{"formula": "SiO2 (amorphous, dried, strained and exposed Si, free OH: 1.4/nm²)", "case": "surface Si atom (bonded to 4 O, and to N of the adsorbate; 1.5 Å below the adsorbate-free surface's top heavy atom) beside intact adsorbed 1,2,4-triazole, at a coverage of 0.69/nm²", "xc": "HSE06 ΔSCF on r2SCAN+rVV10 geometries", "remark": "its lab check passed, but had no case like this; one small patch, and a learned potential made the glass; the surface is metastable, as it has a lower form", "Si 2p3/2 XPS binding energy referred to the vacuum level of the surface before adsorption and calibrated to a single measured peak [eV]": 109.36, "Si 2p3/2 binding energy shift relative to the substrate peak [eV]": 0.51}
{"formula": "elementary step CCHCHCHCCHCHC* → CHCHCHC* + CCHCHC* on Rh(111) at an I precoverage of 3.0 nm⁻²", "case": "in-plane cell area 1.01 nm²", "xc": "harmonic transition-state theory on rev-vdW-DF2", "remark": "this method missed its lab check on clean surfaces' barriers", "lg(k_fwd/s⁻¹) at 200 °C": 1.9, "lg(k_fwd/s⁻¹) at 300 °C": 3.9, "lg(k_fwd/s⁻¹) at 400 °C": 5.4, "common logarithm of the rate constant of the back reaction in s⁻¹ per site, at 300 °C and unit coverages": 1.1}
{"formula": "Si0.5Ge0.5(100)(2×1) surface with one hydrogen atom bonded to each end of every dimer", "case": "F atom (bonded to Si of the surface; F-surface Si 1.65 Å) of reacted ClF3 (split into Cl (on Si) and 3 × F (on Si)), at a coverage of 0.82/nm²", "xc": "r2SCAN ΔSCF on r2SCAN+rVV10 geometries", "remark": "one random arrangement of the alloy; other products may be lower", "F 1s XPS binding energy referred to the vacuum level of the surface before adsorption and calibrated to a single measured peak [eV]": 690.33}
{"formula": "CO2 adsorbate on a hydroxylated monoclinic ZrO2(-111) surface with a bridging OH coverage of 4.5 per nm²", "case": "coverage 0.75 × 10¹⁴ cm⁻², molecular state", "xc": "ωB97M-V//r2SCAN+rVV10", "remark": "not checked against measurements; a bond of the surface opens", "adsorption energy, defined as E(adsorbate/surface) − E(surface) − E(free adsorbate) [eV]": -1.20}
{"formula": "t-phase (P42/nmc) ZrO2 with V dopants on 12.5% and compensating vacancies on 3.12% of the cation sublattice", "case": "unstressed, disorder represented by a single Zr27V4O64 quasirandom cell", "xc": "DFT (LDA)", "remark": "not checked against measurements; the tetragonal cell is distorted, and is tetragonal only on average", "mean optical dielectric constant": 5.75}
{"formula": "CH2NH2 on the Si-terminated PtSi(011) surface (axes b < a < c)", "xc": "rev-vdW-DF2", "net charge of the adsorbed species by Bader analysis [e]": -0.59, "work function change upon adsorption at one adsorbate per 1.58 nm² [eV]": -0.85, "top harmonic vibrational frequency of the adsorbed species [1/cm]": 3381}
{"formula": "clean C54-TiSi2(001)", "case": "reaction C4H10O3P* → C4H10O2P* + O* at a full inhibitor layer of butylphosphonic acid (bound by BuPO3H2 → PC4H10O3* + H*; 3.8 per nm²), A = 1.57 nm² per cell", "xc": "RPBE//r2SCAN+rVV10", "remark": "r2SCAN+rVV10 missed its lab check on layers' densities and losses; the products may lie far above their lowest places; the slab has a lower form", "reaction energy ΔE, products in the adsorbed state [eV]": 0.30}
{"formula": "gas-phase reaction [GaH2(NEtMe)]2 → 2 GaH2(NEtMe)", "xc": "PBE0-D3(BJ)", "remark": "not checked against measurements", "dissociation enthalpy at 298 K [kJ/mol]": 186.1, "entropy of reaction at 298 K and 1 bar [J/(mol K)]": 220}
{"formula": "4H-silicon carbide", "case": "interstitial Au, total magnetic moment 1 μB for q = +2 and 0 μB for q = +1, metastable configuration at q = +1", "xc": "HISS", "remark": "such values missed their lab check", "vertical optical emission energy, conduction band to defect, charge +2 before capture [eV]": 2.60, "vertical absorption energy for exciting an electron from the defect at charge +1 to the conduction band [eV]": 3.30, "E_em^vert (h⁺ capture, initial q = +1) [eV]": 0.38, "vertical photoionization energy for hole emission from charge state +2 [eV]": 1.08}
{"formula": "Sn_In with added H near the a-HfO2/a-In3GaZn2O8 interface", "case": "1.5 Å deep in a-In3GaZn2O8, measured from interface 1", "xc": "DFT-HSE06", "remark": "one site in one model; this method missed its lab check", "isotropic hyperfine coupling constant A_iso of the 119Sn nucleus with the most spin density, charge state +1 [MHz]": -13431.1}
{"formula": "gas-phase reaction Ta(NMe2)5 + H2S → Ta(NMe2)4(SH) + HNMe2", "xc": "ωB97M(2)//PBE0-D3(BJ)", "remark": "not checked against measurements", "298 K reaction enthalpy [kJ/mol]": -41.9}
{"formula": "scission of the Si–N bond in a corner SiH-NH moiety of the Si4(NH)6 cage, a molecular model of silicon nitride with H substituents at the remaining corners, by H3PO4 in an aqueous medium", "case": "direct reaction in 1 M etchant without forming an adduct, 3 extra explicit solvent waters", "xc": "ωB97M-V/SMD//B3LYP-D4", "remark": "this method missed its lab check", "relative Gibbs energy of the pre-reactive complex (25 °C, separated reactants as zero) [kJ/mol]": -4.2, "Gibbs free energy of the transition state (Si–O formation, Si–N cleavage, 3 H transfers) relative to the separated reactants at 25 °C [kJ/mol]": 11.4, "ΔG_PC relative to isolated reactants (T = 25 °C) [kJ/mol]": -117.1}
{"formula": "interstitial H at the Σ7 (321)[-111] symmetric tilt grain boundary in CsCl-type NiAl", "case": "boundary loaded with 1.09 solute atoms per nm²", "xc": "RPBE", "remark": "not checked against measurements", "segregation energy at the most favourable site relative to the corresponding bulk NiAl site, negative if bound [eV]": -0.47}
{"formula": "InCp adsorbed on amorphous InGaZnO4 with 6.9 OH per nm²", "case": "coverage 0.86 × 10¹⁴ cm⁻², molecular state", "xc": "r2SCAN+rVV10", "remark": "partly dissociated, with a bond stretched by over 18%; one small patch, and a learned potential made the glass; the surface is metastable, as it has a lower form", "E_def,surf [eV]": 1.52, "deformation energy of the adsorbate [eV]": 1.44, "adsorbate-surface interaction energy E_int at the adsorbed geometry [eV]": -3.99, "non-local van der Waals contribution to the adsorption energy [eV]": -0.54}
{"formula": "wurtzite AlN with Gd replacing Al at the 180° domain wall on (11-20)", "case": "inversion boundary with armchair structure, defects carrying charge 0, one in each 107 Å² of the wall plane", "xc": "PBEsol on r2SCAN+rVV10 geometries", "remark": "not checked against measurements", "trapping energy of the defect at the domain wall, positive if attractive [eV]": 0.029, "absolute energy difference between the two domains [eV]": 0.000}
{"formula": "HfO2", "sg": "Pca21", "case": "Mn on Hf's site", "xc": "r2SCAN with HSE06 band edges", "remark": "a lower state may be missing; a charge may not be stable; the carriers may be the host's own; a further charge may be stable; this method missed its lab check", "highest stable charge state [e]": 3}
{"formula": "single W atom on suspended single-layer 1T-TiS2 with one V_S in the top face", "xc": "r2SCAN+rVV10", "remark": "not checked against measurements; a lower path may be missing; the highest hop lies on one face, not in the crossing", "ΔE‡ for passage through the sheet from the most stable site [eV]": 2.36}
{"formula": "gas-phase reaction Hf(SiMe3)Cl3 → HfCl3 + SiMe3", "xc": "a collision-limit estimate on r2SCAN-D4//PBE0-D3(BJ)", "remark": "not checked against measurements", "maximum possible log10 k∞ at 200 °C, k∞ in s⁻¹": -7.2, "maximum possible log10 k∞ at 300 °C, k∞ in s⁻¹": -2.6, "maximum possible log10 k∞ at 400 °C, k∞ in s⁻¹": 0.6}
{"formula": "Hf(MeCp)2Me(OMe) adsorbed on amorphous Si3N4 with 4.3 NH2 and 4.3 NH per nm²", "case": "coverage 0.43 × 10¹⁴ cm⁻², molecular state", "xc": "RPBE-D3//r2SCAN+rVV10", "remark": "not checked against measurements; one small patch, and a learned potential made the glass; the surface is metastable, as it has a lower form", "adsorption energy, defined as E(adsorbate/surface) − E(surface) − E(free adsorbate) [eV]": -1.03}
{"formula": "amorphous Ga-Zn-O with Ga:Zn = 5:1", "case": "O atom (neighbours Ga at 1.81 Å (which has 4 O), Ga at 1.93 Å (5 O), Ga at 1.95 Å (5 O)), defect-free, melt-quenched sample 2", "xc": "LAK ΔSCF on r2SCAN geometries", "remark": "not checked against measurements; a learned potential made the glass", "O 1s chemical shift in binding energy, referenced to the average of all O sites in the defect-free film [eV]": -0.14}
{"formula": "gaseous W(PF3)", "case": "name: (trifluorophosphine)tungsten", "xc": "ωB97X-D3(BJ)", "remark": "a ground state's spin is unsure", "Hirshfeld charge on W [e]": 0.12, "q_Hirshfeld(PF3) [e]": -0.12, "Hirshfeld spin population on the W atom": 3.85, "Hirshfeld spin population on the trifluorophosphine ligand": 0.15}
{"formula": "gas-phase dissociation Ga(tBu)3 → Ga(tBu)2 + tBu", "xc": "PBE0-D3(BJ)//ωB97X-D3(BJ)", "remark": "not checked against measurements", "bond dissociation energy at 0 K [eV]": 2.35}
{"formula": "bare NiSi(010), in the setting Pnma, whose b is the shortest axis", "case": "surface Ni atom (bonded to 5 Si, and to Si of the adsorbate; 1.4 Å below the adsorbate-free surface's top heavy atom) beside reacted SiH2 (split into SiH (on Ni and Si) and H (on Ni)), coverage 0.89 per nm²", "xc": "RPBE ΔSCF on r2SCAN+rVV10 geometries", "remark": "its lab check passed, but had no case like this; the thin slab distorts; the surface is metastable, as it has a lower form; its calibration, in a metal, may not carry over; other products may be lower", "Ni 2p3/2 core-electron binding energy (CEBE) from E_F on a scale anchored to one measured line [eV]": 853.40}
{"formula": "electron-induced cleavage of a free Ir(NH2)2 molecule into neutral Ir(NH2), the NH2⁺ fragment ion and 2 outgoing electrons", "xc": "ωB97M-V//ωB97X-D3(BJ)", "remark": "not checked against measurements", "thermochemical onset at 0 K [eV]": 14.70}
{"formula": "bare TiN(100)", "case": "reaction Hf(NMe2)4 → C8H23HfN4* + H* (by C-H scission, on the surface's metal atoms; Hf(NMe2)4 = tetrakis(dimethylamido)hafnium) at a full inhibitor layer of butanethiol (bound by BuSH → C4H9S* + ½ H2; 5.6 per nm²), 1.78 nm² cell, gas at 10 Pa", "xc": "transition-state theory on rev-vdW-DF2//r2SCAN+rVV10", "remark": "not checked against measurements; from a constrained structure, not a true saddle; its electronic state is in doubt; the inhibitors move aside, over an unknown barrier; the reference layer relaxed to a lower form; with estimated vibrations", "E_a(from adsorbed state, 250 °C) in the Arrhenius rate law [eV]": 5.61, "base-10 logarithm of the unimolecular rate constant from the adsorbed state in s⁻¹ at 250 °C": -46.3}
{"formula": "reaction Cu(Cp)* + H* → Cu* + CpH* on Cu(111)", "xc": "harmonic transition-state theory on RPBE//rev-vdW-DF2", "remark": "only an estimate, as no saddle converged", "log10 of the forward rate constant in site⁻¹ s⁻¹ at 200 °C and unit coverages": -6.0, "log10 of the forward rate constant in site⁻¹ s⁻¹ at 300 °C and unit coverages": -2.6, "log10 of the forward rate constant in site⁻¹ s⁻¹ at 400 °C and unit coverages": -0.2, "common logarithm of the rate constant of the back reaction in s⁻¹ per site, at 300 °C and unit coverages": 7.2}
{"formula": "polar orthorhombic (Pca21) ZrO2 with Ca on 3.12% of the cation sites and compensating vacancies on 1.56% of the O sites", "case": "(111) film at +2% biaxial strain, one quasi-random Zr31CaO63 cell, uniform polarization reversal with oxygen crossing the cation planes, through Pbcm", "xc": "HSE06 on r2SCAN+rVV10 geometries", "theoretical energy gap (at the transition state) [eV]": 4.92}
{"formula": "W(CO)6 adsorption on Si(100)-2×1 with a single Cl on each atom of every dimer", "case": "coverage 0.85 × 10¹⁴ cm⁻², molecular state", "xc": "r2SCAN+rVV10", "remark": "not checked against measurements", "adsorption energy, defined as E(adsorbate/surface) − E(surface) − E(free adsorbate) [eV]": -0.34}
{"formula": "alpha-aluminum fluoride", "sg": "#167", "case": "interstitial Cl", "xc": "DFT-HSE06", "remark": "a lower state may be missing; the carriers may be the host's own; a charge may not be stable; the host's gap may be too narrow; the guest may have taken a host atom's site; this method missed its lab check", "(+/3+) level relative to the valence band maximum [eV]": 1.36, "(+/3+) level's depth below the conduction band minimum [eV]": 9.18}
{"formula": "In-Ga-Zn oxide (amorphous, 4:2:3 metal atomic ratio)", "case": "O atom (bonded to 2 In, 1 Ga and 1 Zn; 3.08 Å from the defect) at an O vacancy (charge 0; the missing O was bonded to 1 In, 1 Ga and 2 Zn; nearest metals Ga at 1.7 Å, Zn at 1.9 Å, Zn at 2.0 Å, In at 2.9 Å and Ga at 3.2 Å)", "xc": "DFT-r2SCAN", "remark": "not checked against measurements; a learned potential made the glass; with the core hole its sign may differ", "initial-state O 1s core-level binding energy shift relative to the O average in the defect-free film [eV]": 0.29, "initial-state chemical shift of the O 1s XPS binding energy from the same atom's defect-free value [eV]": -0.18}
{"formula": "neutral loss of OH on electron ionization of gaseous PO2(OH) (products: PO2⁺ + OH + 2 e⁻)", "xc": "B2GP-PLYP-D3(BJ)//ωB97X-D3(BJ)", "remark": "not checked against measurements", "thermochemical onset at 0 K [eV]": 15.17}
{"formula": "single Pd atom on freestanding pristine monolayer 1T-ZrS2", "xc": "rev-vdW-DF2 on r2SCAN+rVV10 geometries", "remark": "not checked against measurements; may not be converged", "cross-layer diffusion barrier starting at the landing site [eV]": 2.49}